| crystal | space group | case | method | remark | result |
|---|---|---|---|---|---|
| InGaZnO₄ (amorphous, low density, 4.75 g/cm³) | - | O atom (neighbours Zn at 1.90 Å (which has 5 O), In at 2.01 Å (4 O), In at 2.03 Å (5 O)), defect-free, quenched sample 2, 1 eV broadening, energy scale calibrated to ZnO's measured peak | r2SCAN with a full core hole | not checked against measurements; a learned potential made the glass | O K-edge absorption intensity at the top of peak 1 of 3 (as a cross section) 1.01 Mb; peak absorption cross section at the oxygen K edge (2nd peak out of 3) 0.72 Mb; oxygen K-edge X-ray absorption cross section at peak 3 of 3 0.73 Mb |
| reaction IrCp(CO)2(g) + 25/4 O2(g) → Ir(s) + 5 CO2(g) + 2 CO(g) + 5/2 H2O(g) | - | - | ωB97M(2) with measured sublimation enthalpies | the same calculation in ωB97M-V missed its lab check | ΔH(298 K) of reaction -26.03 eV |
| otherwise hydrogen-covered (0001) face of GaN subjected to +3.0% strain parallel to the surface | - | reaction NH2* + H* → NH3(g) (recombinative desorption) at two neighbouring top atoms (Ga-NH2 and Ga-H), H on three top atoms in four, 1.11 nm² cell | HSE06-D3(BJ)//r2SCAN+rVV10 | r2SCAN+rVV10 missed its lab check on barriers | E_act 1.37 eV; reverse barrier from the adsorbed products 0.63 eV; ΔE‡_overall, largest rise from any state to a subsequent one, desorption step included 2.57 eV |
| the gas-phase ligand exchange TaBr5 + SiH2Cl2 → TaHBr4 + SiHBrCl2 | - | - | PW6B95-D3(BJ)//ωB97X-D3(BJ) | not checked against measurements | enthalpy change from reactants to products at 298 K 31.5 kJ mol⁻¹ |
| aqueous cleavage of the Si-O bond of Si(OSiH3)2(CH3)-OSiH3 (a cluster model of a low-k organosilicate) by NH2OH (by its O) | - | 3 further explicit waters, etchant at 1 mol/L, associative path | ωB97M-V/C-PCM//B3LYP-D4 | this method missed its lab check | maximum Gibbs energy rise from the reactants or any minimum to a later transition state at 25 °C 101.6 kJ mol⁻¹; log10 of the Eyring rate constant per bond (s⁻¹) at 25 °C and 1 M etchant -5.0 |
| Br2 adsorbed on bare Si(100), with buckled dimers (p(2×2)) | - | coverage 0.85 per nm², reacted: split into 2 × Br (on Si), 1 Br-Br bond opened | RPBE-D3//r2SCAN+rVV10 | the same calculation in r2SCAN+rVV10 missed its lab check | reactive adsorption energy relative to the gas-phase molecule (negative = exothermic) -4.45 eV |
| zincblende SiGe | - | substitutional nitrogen impurity at the silicon site, an ordered alloy, net spin 0 μB at charge +1 and 1 μB at charge 0 | HSE06 | such values missed their lab check | E(q = +1, Req of q = 0) − E(q = +1, Req of q = +1) 0.04 eV; SHR in charge state +1, from the geometry of charge state 0 1.5; energy of the effective phonon mode at charge +1, 1D configuration coordinate for the +1/0 transition 27 meV; E(q = 0, Req of q = +1) − E(q = 0, Req of q = 0) 0.04 eV; SHR in charge state 0, from the geometry of charge state +1 1.5; energy of the effective phonon mode at charge 0, 1D configuration coordinate for the +1/0 transition 27 meV |
| Ta₃N₅ (tritantalum pentanitride) | Cmcm | substitutional germanium impurity at the tantalum site, on the 8f site with 6 N neighbours at a mean 2.09 Å | HSE06 | not checked against measurements | E(2+/3+) - E_VBM 0.89 eV; E_CBM - E(2+/3+) 1.38 eV |
| gaseous BiCl2(NHMe) | - | - | PBE0-D3(BJ) | - | dipole moment μ 3.27 D; HOMO energy level -7.31 eV; calculated E_LUMO − E_HOMO 5.39 eV; ZPVE 146.2 kJ mol⁻¹; S°_298 396 J/(mol K); strongest IR band position (harmonic) 493 cm⁻¹ |
| substitutional N on the O site in amorphous In-Zn-O (In:Zn = 2:1) | - | at an O site originally bonded to In at 2.05 Å, In at 2.11 Å, In at 2.13 Å | r2SCAN | a learned potential made the glass; not checked against measurements, and a related check on crystals missed; one site in one model | incorporation energy of ½N₂ into the O vacancy (initial charge 0, final charge -1, Fermi energy at the CBM, negative if exothermic) 1.11 eV; incorporation energy of ½N₂ into the O vacancy (initial charge +2, final charge -1, Fermi energy at the CBM, negative if exothermic) 1.55 eV |
| bare m-HfO₂(1̄11) surface | - | F atom (in C5HF6O2; bonded to C; F-C 1.33 Å; one of 2 alike) of reacted hexafluoroacetylacetone (enol) (split into C5HF6O2 (on Hf) and H (on O)), coverage 0.76 per nm² | PBEsol ΔSCF on r2SCAN+rVV10 geometries | not checked against measurements; other products may be lower | core-level shift (CLS) of F 1s with respect to F bound to C and 1.34 Å from its heavy neighbour in the free hexafluoroacetylacetone molecule -0.52 eV |
| short-circuited WSi₂(110)/ZrO₂(001)/WSi₂(110) capacitor with a ferroelectric Pca2_1 film | - | 8 cation planes thick, tetragonal WSi2 strained to fit the film, abrupt single-domain model, polarization counted from cubic fluorite | PBEsol on r2SCAN+rVV10 geometries | the same calculation in HSE06 missed its lab check; the electrode is strained by up to 7.2% | electron barrier height for polarization directed away from the interface 1.14 eV; n-type SBH (polarization into the interface) 1.76 eV; hole barrier height for polarization directed away from the interface 2.72 eV; p-type Schottky barrier with polarisation pointing towards the interface 2.11 eV |